Within DFT-HSE06, B2C (space group P4/mmm) is found to have a calculated least direct gap of 2.78 eV and a density of 1.84 g/cm³. Cs2MoO4 (space group Fd-3m) was studied in DFT-HSE06, where its calculated least direct gap equals 5.30 eV. Al3BO6 (space group P21) was studied in DFT-HSE06, where its calculated least direct gap equals 7.77 eV. the barium strontium lead oxide BaSrPb2O6 (space group P21/m) was studied in DFT-r2SCAN, where its calculated least direct gap equals 0.76 eV. AuAsO4 (space group C2/c) was studied in r2SCANh, where its calculated least direct gap equals 3.44 eV, its density equals 6.09 g/cm³ and its energy above competing phases equals -52 meV/atom. Within r2SCAN+U, the cesium chromium fluoride CsCr2F5 (space group C2/m) is found to have a calculated least direct gap of 1.27 eV. Within DFT-HSE06, the strontium lutetium titanium oxide SrLu2TiO6 (space group P21) is found to have a calculated least direct gap of 4.91 eV. Within DFT-HSE06, TlSbO2 (space group C2/c) is found to have a calculated least direct gap of 2.91 eV.